Calculations on RbBaBr3 [R3c] with DD-r2SCANH with spin-orbit coupling yield a theoretical band gap of 7.39 eV.